Simulation summary

A Ga atom (bonded to 5 O; to 6 O without the defect; 1.96 Å from the defect) at an O vacancy (charge 0; the missing O was bonded to 3 Ga; nearest metals Ga at 1.5 Å, Ga at 2.0 Å, Ga at 2.1 Å, In at 3.5 Å and Ga at 3.7 Å) in amorphous In-Ga oxide (In:Ga = 1:5) was studied in r2SCAN (remark: not checked against measurements; a learned potential made the glass; with the core hole its sign may differ), where its initial-state Ga 1s core-level shift (CLS) from the mean Ga binding energy in the defect-free film equals -0.19 eV and its Ga 1s binding energy shift without final-state effects, relative to the same atom in the absence of the defect equals 0.48 eV.

Within r2SCAN, a Ga atom (bonded to 4 O; 3.54 Å from the defect) at an O vacancy with one H 2.6 Å away (charge -1; as H on metal; the missing O was bonded to 1 In and 2 Ga; the metals nearest to the vacant site are Ga at 1.4 Å, In at 1.9 Å, Ga at 2.1 Å, Zn at 3.1 Å and Ga at 3.4 Å) in amorphous 1:4:1 indium-gallium-zinc oxide (remark: not checked against measurements; a learned potential made the glass; metals trap two of the electrons, and in HSE06 such forms are almost never as stable as charge +1; without the cell's charged background, about 0.2 eV higher per unit of positive charge; with the core hole its sign may differ) is found to have an initial-state Ga 1s core-level shift (CLS) from the mean Ga binding energy in the defect-free film of -0.12 eV and a Ga 1s binding energy shift without final-state effects, relative to the same atom in the absence of the defect of -0.07 eV.

Within r2SCAN, a Ga atom (bonded to 4 O; to 5 O without the defect; 2.90 Å from the defect) at interstitial H (charge +1; as a hydroxyl; nearest metals Ga at 2.5 Å, In at 2.6 Å, In at 2.7 Å, In at 2.8 Å and In at 2.8 Å) in amorphous 3:2:1 indium-gallium-zinc oxide (remark: not checked against measurements; a learned potential made the glass; without the cell's charged background, about 0.2 eV higher per unit of positive charge; with the core hole its sign may differ) is found to have an initial-state Ga 1s core-level shift (CLS) from the mean Ga binding energy in the defect-free film of 0.23 eV and a Ga 1s binding energy shift without final-state effects, relative to the same atom in the absence of the defect of 0.12 eV.

Within r2SCAN, a Ga atom (with a share of the trapped electrons; neighbours O at 1.86, 1.92 and 2.08 Å; nearest metal Zn at 2.40 Å; 2.67 Å from the defect) at an O vacancy holding one H (charge -1; as H on metal; the missing O was bonded to 3 In and 1 Ga; nearest metals In at 2.2 Å, In at 2.6 Å, Ga at 2.7 Å, In at 2.8 Å and In at 3.3 Å) in amorphous 5:1:6 indium-gallium-zinc oxide (remark: not checked against measurements; a learned potential made the glass; it may ionize in a larger cell; metals trap two of the electrons, and in HSE06 such forms are almost never as stable as charge +1; without the cell's charged background, about 0.2 eV higher per unit of positive charge; with the core hole its sign may differ) is found to have an initial-state Ga 1s core-level shift (CLS) from the mean Ga binding energy in the defect-free film of 0.02 eV and a Ga 1s binding energy shift without final-state effects, relative to the same atom in the absence of the defect of 0.27 eV.

Within r2SCAN, a Ga atom (neighbours O at 1.81, 1.89 and 1.90 Å; H at 1.62 Å; nearest metal Zn at 3.05 Å; 1.62 Å from the defect) at an O vacancy holding one H (charge +1; as H on metal; the missing O was bonded to 2 Ga and 1 Zn; nearest metals Ga at 1.8 Å, Zn at 2.1 Å, Ga at 2.8 Å, Zn at 2.9 Å and Ga at 3.2 Å) in amorphous oxide of Ga and Zn in the atomic ratio 1:1 (remark: not checked against measurements; a learned potential made the glass; without the cell's charged background, about 0.2 eV higher per unit of positive charge; with the core hole its sign may differ) is found to have an initial-state Ga 1s core-level shift (CLS) from the mean Ga binding energy in the defect-free film of 0.57 eV and a Ga 1s binding energy shift without final-state effects, relative to the same atom in the absence of the defect of 0.35 eV.

A Ga atom (bonded to 4 O; 3.71 Å from the defect) at interstitial H (charge -1; as a hydroxyl; nearest metals Ga at 2.4 Å, Zn at 2.6 Å, In at 2.8 Å, Ga at 3.0 Å and Ga at 3.1 Å) in amorphous 2:3:1 indium-gallium-zinc oxide was studied in r2SCAN (remark: not checked against measurements; a learned potential made the glass; metals trap two of the electrons, and in HSE06 such forms are almost never as stable as charge +1; includes a lasting rearrangement of the glass; without the cell's charged background, about 0.2 eV higher per unit of positive charge; with the core hole its sign may differ), where its initial-state Ga 1s core-level shift (CLS) from the mean Ga binding energy in the defect-free film equals 0.09 eV and its Ga 1s binding energy shift without final-state effects, relative to the same atom in the absence of the defect equals -0.26 eV.

Within r2SCAN, a Ga atom (bonded to 4 O; to 5 O without the defect; 2.02 Å from the defect) at an O vacancy (charge 0; the missing O was bonded to 3 Ga; nearest metals Ga at 1.4 Å, Ga at 1.6 Å, Ga at 2.0 Å, Ga at 2.8 Å and Zn at 3.1 Å) in amorphous oxide of Ga and Zn in the atomic ratio 5:1 (remark: not checked against measurements; a learned potential made the glass; with the core hole its sign may differ) is found to have an initial-state Ga 1s core-level shift (CLS) from the mean Ga binding energy in the defect-free film of 0.64 eV and a Ga 1s binding energy shift without final-state effects, relative to the same atom in the absence of the defect of 0.48 eV.

Within r2SCAN, a Ga atom (bonded to 5 O; 2.50 Å from the defect) at interstitial H (charge +1; as a hydroxyl; nearest metals In at 2.4 Å, Ga at 2.4 Å, Ga at 2.5 Å, In at 2.6 Å and In at 3.8 Å) in amorphous oxide of In and Ga in the atomic ratio 1:1 (remark: not checked against measurements; a learned potential made the glass; without the cell's charged background, about 0.2 eV higher per unit of positive charge; with the core hole its sign may differ) is found to have an initial-state Ga 1s core-level shift (CLS) from the mean Ga binding energy in the defect-free film of -0.15 eV and a Ga 1s binding energy shift without final-state effects, relative to the same atom in the absence of the defect of 0.07 eV.

Within r2SCAN, a Ga atom (bonded to 4 O; 2.50 Å from the defect) at interstitial H (charge -1; as H on metal; nearest metals Zn at 1.6 Å, Zn at 1.7 Å, Ga at 2.5 Å, Zn at 2.9 Å and Zn at 2.9 Å) in amorphous oxide of Ga and Zn in the atomic ratio 1:2 (remark: not checked against measurements; a learned potential made the glass; usually not the lowest form at this charge; includes a lasting rearrangement of the glass; without the cell's charged background, about 0.2 eV higher per unit of positive charge; with the core hole its sign may differ) is found to have an initial-state Ga 1s core-level shift (CLS) from the mean Ga binding energy in the defect-free film of 0.04 eV and a Ga 1s binding energy shift without final-state effects, relative to the same atom in the absence of the defect of 0.39 eV.

A Ga atom (bonded to 5 O; 3.17 Å from the defect) at interstitial H (charge +1; as a hydroxyl; nearest metals Ga at 2.3 Å, Zn at 2.5 Å, Zn at 2.5 Å, Ga at 2.9 Å and Ga at 3.1 Å) in amorphous oxide of Ga and Zn in the atomic ratio 2:1 was studied in r2SCAN (remark: not checked against measurements; a learned potential made the glass; without the cell's charged background, about 0.2 eV higher per unit of positive charge; with the core hole its sign may differ), where its initial-state Ga 1s core-level shift (CLS) from the mean Ga binding energy in the defect-free film equals -0.05 eV and its Ga 1s binding energy shift without final-state effects, relative to the same atom in the absence of the defect equals 0.20 eV.

Within r2SCAN, a Ga atom (bonded to 4 O and 1 H; to 5 O without the defect; 1.92 Å from the defect) at an O vacancy holding one H (charge +1; as H on metal; the missing O was bonded to 3 Ga; nearest metals Ga at 1.9 Å, Ga at 2.0 Å, Ga at 2.4 Å, Ga at 2.8 Å and Ga at 3.6 Å) in amorphous Ga2O3 (remark: not checked against measurements; a learned potential made the glass; without the cell's charged background, about 0.2 eV higher per unit of positive charge; with the core hole its sign may differ) is found to have an initial-state Ga 1s core-level shift (CLS) from the mean Ga binding energy in the defect-free film of 0.77 eV and a Ga 1s binding energy shift without final-state effects, relative to the same atom in the absence of the defect of 0.65 eV.

Within r2SCAN, a Ga atom (bonded to 5 O; to 4 O without the defect; 3.24 Å from the defect) at interstitial H (charge -1; as H on metal; nearest metals Ga at 1.6 Å, Ga at 1.8 Å, Ga at 2.8 Å, In at 3.0 Å and Ga at 3.2 Å) in amorphous 1:2:1 indium-gallium-zinc oxide (remark: not checked against measurements; a learned potential made the glass; usually not the lowest form at this charge; without the cell's charged background, about 0.2 eV higher per unit of positive charge; with the core hole its sign may differ) is found to have an initial-state Ga 1s core-level shift (CLS) from the mean Ga binding energy in the defect-free film of -0.07 eV and a Ga 1s binding energy shift without final-state effects, relative to the same atom in the absence of the defect of -0.23 eV.

A Ga atom (bonded to 4 O; 3.53 Å from the defect) at an O vacancy with one H 2.1 Å away (charge -1; as H on metal; the missing O was bonded to 2 Ga and 1 Zn; the metals nearest to the vacant site are Ga at 1.6 Å, Zn at 1.9 Å, Ga at 1.9 Å, Ga at 2.7 Å and Zn at 3.4 Å) in amorphous 2:1:1 indium-gallium-zinc oxide was studied in r2SCAN (remark: not checked against measurements; a learned potential made the glass; it may ionize in a larger cell; metals trap two of the electrons, and in HSE06 such forms are almost never as stable as charge +1; without the cell's charged background, about 0.2 eV higher per unit of positive charge; with the core hole its sign may differ), where its initial-state Ga 1s core-level shift (CLS) from the mean Ga binding energy in the defect-free film equals -0.29 eV and its Ga 1s binding energy shift without final-state effects, relative to the same atom in the absence of the defect equals -0.15 eV.

A Ga atom (bonded to 5 O; 3.90 Å from the defect) at an O vacancy with two H 3.5 and 4.1 Å away (charge 0; as two H on metals; the missing O was bonded to 1 In and 2 Ga; the metals nearest to the vacant site are Ga at 2.0 Å, In at 2.0 Å, Ga at 2.3 Å, In at 3.0 Å and In at 3.5 Å) in amorphous oxide of In and Ga in the atomic ratio 1:2 was studied in r2SCAN (remark: not checked against measurements; a learned potential made the glass; with the core hole its sign may differ), where its initial-state Ga 1s core-level shift (CLS) from the mean Ga binding energy in the defect-free film equals -0.27 eV and its Ga 1s binding energy shift without final-state effects, relative to the same atom in the absence of the defect equals -0.02 eV.

Within r2SCAN, a Ga atom (bonded to 4 O; 3.72 Å from the defect) at an O vacancy holding one H (charge +1; as H on metal; the missing O was bonded to 4 Zn; nearest metals Zn at 1.6 Å, Zn at 2.0 Å, Zn at 2.1 Å, Zn at 2.9 Å and Zn at 3.5 Å) in amorphous oxide of Ga and Zn in the atomic ratio 1:5 (remark: not checked against measurements; a learned potential made the glass; without the cell's charged background, about 0.2 eV higher per unit of positive charge; with the core hole its sign may differ) is found to have an initial-state Ga 1s core-level shift (CLS) from the mean Ga binding energy in the defect-free film of -0.04 eV and a Ga 1s binding energy shift without final-state effects, relative to the same atom in the absence of the defect of 0.08 eV.

Within r2SCAN, a Ga atom (bonded to 4 O; 3.24 Å from the defect) at interstitial H (charge -1; as a hydroxyl; nearest metals In at 2.6 Å, In at 2.6 Å, In at 3.0 Å, In at 3.0 Å and Ga at 3.2 Å) in amorphous In-Ga oxide (In:Ga = 3:1) (remark: not checked against measurements; a learned potential made the glass; it may ionize in a larger cell; metals trap two of the electrons, and in HSE06 such forms are almost never as stable as charge +1; includes a lasting rearrangement of the glass; without the cell's charged background, about 0.2 eV higher per unit of positive charge; with the core hole its sign may differ) is found to have an initial-state Ga 1s core-level shift (CLS) from the mean Ga binding energy in the defect-free film of 0.10 eV and a Ga 1s binding energy shift without final-state effects, relative to the same atom in the absence of the defect of 0.19 eV.